Computed values

* aqueous etch step in which HF2⁻ breaks the Si-O bond of the Ga-silicate cluster Si(OH)3-OGa(OH)2(H2O), 3 additional explicit water molecules, 1 M etchant, associative mechanism: ωB97M-V/SMD//B3LYP-D4 (remark: this method missed its lab check; the metal has fewer neighbors than in many solids, so may react far more easily than its film; the metal may hold too few waters; forms with a further bridge, which can be much lower, were left out) ΔG‡ component at 25 °C from the electronic energy in vacuum 51.6 kJ mol⁻¹, continuum solvation contribution to the Gibbs energy of activation at 25 °C 13.9 kJ mol⁻¹, ZPE contribution to ΔG‡ at 25 °C -19.5 kJ mol⁻¹, thermal enthalpy term ΔH‡_therm of the Gibbs energy of activation at 25 °C 0.5 kJ mol⁻¹, activation entropy term −TΔS‡ at 25 °C -2.1 kJ mol⁻¹
* H-doped Σ3 (111)[1-10] coherent twin grain boundary of fcc Al, interstitial solute, 7.24×10¹⁴ atoms/cm²: r²SCAN (remark: the solute's site lies off the boundary plane) d_min(H-Al) 1.80 angstrom, GB expansion along the plane normal, referenced to the clean GB 0.02 angstrom
* adsorption structure of C2H4 on bare, non-hydroxylated β-Si3N4(0001), molecular adsorption, coverage 0.67 nm⁻²: r2SCAN+rVV10 (remark: the surface is metastable, as it has a lower form) shortest adsorbate–surface C–Si distance 1.89 angstrom, shortest adsorbate–surface C–N distance 1.50 angstrom, largest C-C bond length change, adsorbed minus free molecule 0.207 angstrom, maximum change in C–H bond length upon adsorption 0.012 angstrom
* BF3 adsorbed on GaN(0001), with NH2 on three in four of the top Ga atoms and NH3 on the rest, coverage 0.95 per nm², intact: RPBE-D3//r2SCAN+rVV10 (remark: not checked against measurements; the slab has an unscreened polarization field) adsorption energy, defined as E(adsorbate/surface) − E(surface) − E(free adsorbate) -0.91 eV
* amorphous In-Ga-Zn-O (In:Ga:Zn = 5:1:3), O atom (bonded to 1 Ga and 2 Zn; to 1 In, 1 Ga and 1 Zn without the defect; 2.76 Å from the defect) at interstitial H (charge -1; as H on metal; nearest metals Zn at 1.7 Å, In at 1.9 Å, Zn at 2.6 Å, In at 3.2 Å and In at 3.3 Å): LAK on r2SCAN geometries (remark: such values missed their lab check; a learned potential made the glass; usually not the lowest form at this charge; includes a lasting rearrangement of the glass) ¹⁷O quadrupolar coupling constant C_Q 4.20 MHz
* amorphous indium zinc oxide with an atomic In:Zn ratio of 2:1, O atom (of those within 4 Å) whose 1s level changes most at an O vacancy (charge +2): r2SCAN with half a core hole (remark: such values missed their lab check; a learned potential made the glass; some sites aren't minima in HSE06; some sites include a lasting rearrangement of the glass) site-to-site variation (1σ) in the O K-edge XAS centroid energy across 35 sites 0.23 eV, O K-edge XAS centroid (528–548 eV, 1 eV broadening, calibrated to the measured ZnO peak), averaged over the 4 sites bonded to 2 In and 1 Zn 538.31 eV, O K-edge XAS centroid (528–548 eV, 1 eV broadening, calibrated to the measured ZnO peak), averaged over the 3 sites bonded to 2 In and 2 Zn 538.45 eV, O K-edge XAS centroid (528–548 eV, 1 eV broadening, calibrated to the measured ZnO peak, averaged over the 4 O sites bonded to 3 In) 538.36 eV, O K-edge XAS centroid (528–548 eV, 1 eV broadening, calibrated to the measured ZnO peak), averaged over the 9 sites bonded to 3 In and 1 Zn 538.25 eV, O K-edge XAS centroid (528–548 eV, 1 eV broadening, calibrated to the measured ZnO peak, averaged over the 12 O sites bonded to 4 In) 538.14 eV
* α-cristobalite SiO2(101) with 4.9 single silanols per nm², reaction O-GeCl3* + Sb(SiMe3)3 → O-GeCl2(Sb(SiMe3)2)* + SiMe3Cl (ligand swap with a co-reactant; following O-H* + GeCl4 → O-GeCl3* + HCl; the grafted Ge is bonded to one O of the surface), 1.63 nm² cell: HSE06-D3(BJ)//r2SCAN+rVV10 (remark: not checked against measurements) transition-state energy relative to the adsorbed state 0.54 eV, ΔE_TS with reactants at infinite separation as reference -0.50 eV, reverse activation energy from the adsorbed products 1.64 eV, overall barrier height, largest energy difference between any state and a later, higher one, counting desorption 0.75 eV
* hydroxylated wurtzite-phase ZnO(10-10) carrying 3.0 terminal and 3.0 bridging OH with 3.0 co-adsorbed H2O per nm², Mg atom (in C5H5Mg; bonded to 5 C, and to 3 O of the surface) of the adsorbed product of the step O-H* + MgCp2 → O-Mg(C5H5)* + CpH, at a coverage of 0.75/nm²: HSE06 ΔSCF on r2SCAN+rVV10 geometries (remark: not checked against measurements; the product may have lower forms) Mg 2p3/2 binding energy shift with respect to the Mg atom bonded to 10 C in MgCp2 vapour -1.72 eV
* amorphous indium zinc oxide with an atomic In:Zn ratio of 5:1, O atom (bonded to 2 In and 2 Zn; 3.55 Å from the defect) at an O vacancy holding two H (charge +2; as one H on metal and a hydroxyl; the missing O was bonded to 3 In; nearest metals In at 2.0 Å, In at 2.1 Å, In at 2.3 Å, Zn at 3.4 Å and In at 3.6 Å): r²SCAN (remark: not checked against measurements; a learned potential made the glass; without the cell's charged background, about 0.2 eV higher per unit of positive charge; with the core hole its sign may differ) ΔE_B(O 1s, initial state) with respect to the pristine-film O average -0.51 eV, initial-state ΔBE(O 1s) vs. the same atom without the defect 0.17 eV
* Cu (#225), ordered alloy with Sb on 1 of 16 Cu sites, Cu15Sb cell with Im-3m symmetry, no net charge: r²SCAN average lattice constant a (per host unit cell) 3.647 angstrom
* amorphous indium gallium oxide with an atomic In:Ga ratio of 2:1, O atom (bonded to 2 In and 1 Ga; 3.12 Å from the defect) at an O vacancy (charge 0; the missing O was bonded to 3 In and 1 Ga; nearest metals In at 2.0 Å, In at 2.1 Å, In at 2.1 Å, Ga at 2.3 Å and Ga at 4.0 Å): HSE06 on r2SCAN geometries (remark: such values missed their lab check; a learned potential made the glass; it may ionize in a larger cell) ¹⁷O quadrupolar coupling constant C_Q 4.61 MHz
* substitutional Si on the Al site at the RuAl(110)/Ti(0001) coincidence interface, one solute per 1.26 nm² of interface, lattice-matched at 10:18 surface cells with a 5.3° twist, mismatch strain of -2.2% and -4.2% taken up by Ti: r²SCAN (remark: not checked against measurements; an idealized interface, with no sites tried inside the Ti; a lower structure may exist; a lower, rearranged form isn't counted) energy of the solute at its most stable segregation site minus that on a substitutional site in bulk RuAl -0.04 eV
* hydroxylated alpha-phase Al2O3 (0001) with 15.3 × 10¹⁴ bridging OH groups per cm², O atom (in a molecule with no bond to the surface; bonded to C; accepting 2 H bonds from O) of intact adsorbed 2,2,6,6-tetramethyl-3,5-heptanedione (enol), at a coverage of 0.73/nm²: HSE06 ΔSCF on r2SCAN+rVV10 geometries (remark: its lab check passed, but had no case like this) O 1s binding energy (referenced to the vacuum level of the adsorbate-free surface, calibrated to one measured line) 536.44 eV, ΔBE(O 1s) vs. the substrate peak 2.28 eV
* amorphous In-Ga-Zn oxide (In:Ga:Zn = 2:1:2), Ga atom (neighbours O at 1.81, 1.83 and 1.91 Å; H at 1.52 Å; nearest metal In at 3.01 Å; 1.52 Å from the defect) at an O vacancy with one H 3.5 Å away (charge -1; as H on metal; the missing O was bonded to 1 In, 1 Ga and 1 Zn; the metals nearest to the vacant site are Zn at 1.7 Å, In at 1.9 Å, In at 2.4 Å, Zn at 3.3 Å and In at 3.4 Å): r²SCAN (remark: not checked against measurements; a learned potential made the glass; it may ionize in a larger cell; metals trap two of the electrons, and in HSE06 such forms are almost never as stable as charge +1; without the cell's charged background, about 0.2 eV higher per unit of positive charge; with the core hole its sign may differ) ΔE_B(Ga 1s, initial state) with respect to the pristine-film Ga average 0.21 eV, initial-state ΔBE(Ga 1s) vs. the same atom without the defect 0.15 eV
* gas-phase ligand exchange SiH2I2 + Al(N(CH3)2)3 → SiHI2N(CH3)2 + AlH(N(CH3)2)2: r2SCAN-D4//ωB97X-D3(BJ) (remark: not checked against measurements; the saddle lies below the separated products; part of the path wasn't followed, so the barrier may be higher; a far lower saddle may exist) enthalpy of the singlet transition state relative to the separated reactants at 298 K -8.2 kJ mol⁻¹
* ordered Ga0.875Al0.125As (#216), Cr interstitial defect (Cr_{i}), ordered phase of the alloy: DD-RSH-CAM (remark: a lower state may be missing; a charge may not be stable; a further charge may be stable; this method missed its lab check) highest stable defect charge state 2 e
* am-Ga2O3, O atom (bonded to 3 Ga; 2.76 Å from the defect) at an O vacancy holding two H (charge 0; as two H on metals; the missing O was bonded to 3 Ga; nearest metals Ga at 1.9 Å, Ga at 2.2 Å, Ga at 2.6 Å, Ga at 2.7 Å and Ga at 2.9 Å): HSE06 on r2SCAN geometries (remark: such values missed their lab check; a learned potential made the glass) ¹⁷O quadrupolar coupling constant C_Q 5.59 MHz
* ordered Hf0.5Zr0.5O2 (#7), Rh atom occupying a Hf lattice site (RhHf), polar orthorhombic phase, Hf and Zr in alternate (001) planes, charge +1, spin 1, about C1 symmetry, nucleus: Rh with 6 O at 1.80 to 2.07 Å, part of the defect and with the most spin: PBEsol on HSE06 geometries (remark: transition-metal guests' couplings missed their lab check; the orbital term is left out, and may be large) A_iso(¹⁰³Rh) 22.6 MHz, anisotropic ¹⁰³Rh hyperfine constant b (A∥ = a + 2b) -9.48 MHz
* RhF6 on Al-precovered Rh(111) (11.9 Al/nm²), simulation cell of 1.01 nm² in the surface plane: r2SCAN+rVV10//rev-vdW-DF2 (remark: the same calculation in rev-vdW-DF2 missed its lab check on clean surfaces; it may split as it lands; the search may have missed a lower arrangement of the layer; the slab's lower magnetic state isn't used) energy of adsorption (negative = exothermic) -9.41 eV
* TiC(100)-supported Pd_5 cluster (bare support), lowest total energy among the structures sampled, no cluster-surface reaction: RPBE (remark: the same calculation in r2SCAN+rVV10 missed its lab check; this method wrongly makes the bulk metal magnetic) energy per atom above the bulk-metal reference 0.26 eV
* surface dissociation step CH3CH(CH3)NC(CH)NCH(CH3)CH3* + * → CH3CH(CH3)NC(C)NCH(CH3)CH3* + H* on Co/Si-terminated CoSi2(110): RPBE//rev-vdW-DF2 forward barrier E_a,fwd, referenced to the adsorbed reactant 0.43 eV
* Tb-doped polar orthorhombic ZrO2 (Pca2₁) with Tb on 12.5% of cation sites and charge-compensating vacancies on 3.12% of O sites, stress-free, single Zr28Tb4O62 special quasirandom structure, collective polarization reversal through the nonpolar tetragonal intermediate: r2SCAN+rVV10 (remark: not checked against measurements; a more distorted form of the stress-free polar phase is lower; the reversed state isn't stable) energy barrier to attain the tetragonal phase 5.4 meV per formula unit
* rutile SnO2, Ni atom occupying a Sn lattice site (NiSn), most favourable atomic arrangement for each defect charge: DD-r2SCAN (remark: not checked against measurements) lowest eigenvalue of the elastic dipole tensor in charge state 0 (positive for lattice expansion) -18.2 eV, P_2 (q = 0), elastic dipole tensor eigenvalue with P_1 ≤ P_2 ≤ P_3 (positive for expansion) -15.5 eV, maximum eigenvalue of the elastic dipole tensor P_ij for q = 0 (positive = expansive) -12.7 eV
* Sc/1H-WS2 free-standing monolayer with two adjacent top-face S monovacancies (one Sc atom), at the site where it settles coming from above: r2SCAN+rVV10 QTAIM charge of Sc 1.43 e, Hirshfeld spin moment of Sc 0.35 μ_B, total spin magnetic moment 1 μ_B, nearest-neighbour Sc–W distance 2.70 angstrom, nearest-neighbour Sc–S distance 2.77 angstrom
* an interstitial N2 molecule in amorphous In-Ga-Zn oxide (In:Ga:Zn = 3:1:2), mean over sites beside voids: HSE (remark: a learned potential made the glass; not checked against measurements; a lower hop is often missed; one hop doesn't show how mobile it is) minimum energy barrier for one N2 hop to another site at charge 0 1.67 eV
* amorphous Ga-Zn oxide (Ga:Zn = 2:1), O atom (bonded to 2 Ga and 1 Zn; 3.24 Å from the defect) at interstitial H (charge +1; as a hydroxyl; nearest metals Ga at 2.4 Å, Zn at 2.5 Å, Zn at 2.6 Å, Ga at 2.8 Å and Ga at 3.1 Å): HSE06 on r2SCAN geometries (remark: such values missed their lab check; a learned potential made the glass) ¹⁷O quadrupolar coupling constant C_Q 5.23 MHz
* polar orthorhombic HfO2 with Ti substituting for 12.5% of the cations, on a (111) polar-phase template at -2% epitaxial strain, in its own energetically favored orientation, one Hf28Ti4O64 quasirandom configuration: r2SCAN+rVV10 volume per cation site 31.73 Å^3, σ_in-plane, mean (+ tensile, − compressive) -8.8 GPa
* C (#227), substitutional S (SC), charge +1, spin 1/2, about C3v symmetry, nucleus: C with 4 C at 1.54 to 1.56 Å, 2.83 Å from the atom with the most spin, mean of 3 alike: r2SCAN on HSE06 geometries spin-up minus spin-down electron count in the atom's Voronoi cell 0.005 electrons
* gas-phase dissociative ionization e⁻ + Mo(NtBu)Cl → Mo(NtBu) + Cl⁺ + 2 e⁻: CCSD(T)//ωB97X-D3(BJ) (remark: not checked against measurements; some of this molecule's thresholds have a large triples correction; a ground state's spin is unsure; spin-contaminated) thermochemical threshold E_th(0 K) 17.85 eV
* the gas-phase protolysis WO2Cl2 + CH3CH(CH3)OH → WO2(CH3CH(CH3)O)Cl + HCl: PBE0-D3(BJ)//ωB97X-D3(BJ) (remark: the same calculation in ωB97M-V missed its lab check on activation energies) ΔH‡(298 K) relative to separated reactants on the singlet surface 5.2 kJ mol⁻¹
* bare Ru(0001), ordered monolayer of the phosphonic acid C12H27O3P (R-PO(OH)2 → RPO3H* + ½ H2, R = dodecyl), 4.54 molecules per nm², 2 per cell: BEEF-vdW on rev-vdW-DF2 geometries (remark: this kind of calculation missed its lab check; such changes were mostly too negative) coating-induced work function change -2.47 eV
* o-phase Hf0.5Zr0.5O2 with W(001) top and bottom electrodes and 6.0 added O per nm², O atom (bonded to 3 W at 2.08 to 2.29 Å and 1 Zr at 2.22 Å; 1.4 Å from the defect's centre; 0.3 Å outside the electrode's outer plane that the polarization points towards) at a W vacancy (in the electrode's outer plane that the polarization points towards) in a stack: r2SCAN ΔSCF (remark: atoms' shifts narrowly missed their lab check; one small model of the interface; the stack has a lower, rebuilt form; includes a wider rearrangement of the stack; atoms move off their sites; the shift's zero is unsure by a few tenths of an eV) O 1s core-level binding-energy shift relative to the mean line 3 to 5.5 Å from the metal in the defect-free orthorhombic Hf0.5Zr0.5O2 -0.34 eV